First-principles data

With r²SCAN+rVV10, we obtain for the (110) surface of Mg2SnGeP4 [I-4] an E_surf of 0.92 J m⁻². Calculations on a (0001)-oriented Al4 C1 N3 Ti8 surface [P3̄m1] with DFT-r2SCAN yield an E_surf of 2.28 J m⁻². Calculations on a (110)-oriented β-dinickel diphosphate surface with r²SCAN+U yield an E_surf of 0.61 J m⁻². With DFT-r2SCAN, we obtain for a (321)-oriented Fe8 Si1 surface [I4/mmm] an E_surf of 2.44 J m⁻². Calculations on a (331)-oriented B1 beryllium monoxide surface with DFT-r2SCAN (remark: may be polar) yield an E_surf of 1.93 J m⁻². With r²SCAN+rVV10, we obtain for a (101̄1)-oriented Ga1 In1 S3 surface [P6₁] an E_surf of 0.57 J m⁻². Calculations on a (111)-oriented Ni1 Sr8 surface [Fm3̄m] with DFT-r2SCAN yield an E_surf of 0.31 J m⁻². Calculations on a (011̄2)-oriented La4 O2 Si1 surface [R3̄m] with DFT-r2SCAN (remark: perhaps lowered by a distortion) yield an E_surf of 0.64 J m⁻². Calculations on a (112̄9)-oriented surface of PbSnO₃ (lead metastannate) [R3̄] with r²SCAN+rVV10 yield an E_surf of 0.16 J m⁻². Calculations on a (001)-oriented As1 In1 Te3 surface [P2₁/m] with DFT-r2SCAN (remark: perhaps lowered by a distortion) yield an E_surf of 0.07 J m⁻². With DFT-r2SCAN, we obtain for a (403̄)-oriented Co2 Fe8 Si1 surface [C2/m] an E_surf of 2.45 J m⁻². With DFT-r2SCAN, we obtain for the (331) surface of NaTl [Fd-3m] an E_surf of 0.35 J m⁻².